rVV10 run on monoclinic PtSeS [P2/m] finished: energy of formation = -0.40 eV per atom
HSE06 run on Zr2MoPd [Fm-3m] (remark: doubtful: it includes the strain energy of another functional's geometry) finished: energy of formation = -0.38 eV per atom
HSE06 run on Mo5As2P3 [P-6m2] finished: energy of formation = -0.57 eV per atom
MS0 run on cubic BaCaAuAg [F-43m] finished: energy of formation = -0.46 eV per atom
HSE06 run on Mg6SeTe5 [R3] (remark: doubtful: it includes the strain energy of another functional's geometry) finished: energy of formation = -1.09 eV per atom
HSE06 run on trigonal Au2PdInSb [P3m1] finished: energy of formation = -0.14 eV per atom
HSE06 run on monoclinic Sn2Hg2STe2Se [Pm] (remark: doubtful: it includes the strain energy of another functional's geometry) finished: energy of formation = -0.18 eV per atom
PET-OMat-S (machine-learned potential) run on monoclinic Cd2Hg2SeS2Te [Pm] finished: energy of formation = -0.36 eV per atom